Calculated properties

Q: What does DFT-r2SCAN give for AsSY [Pnma, No. 62]?
A: The reflectivity (450 nm) is 36 %, the reflectivity (550 nm) is 44 %, the reflectivity (633 nm) is 49 % and the reflectivity (650 nm) is 49 %.

Q: What does DFT-r2SCAN give for Al4MnRh5 [P4/mmm, No. 123]?
A: The electric field gradient (EFG) Vzz at manganese nuclei is 0.72 ×10²¹ V/m², the electric field gradient asymmetry η at the manganese nucleus is 0.00, the Mn quadrupolar coupling constant CQ (absolute value) is 5.71 MHz and the highest zero-field quadrupole resonance frequency of the Mn nuclei is 1.71 MHz.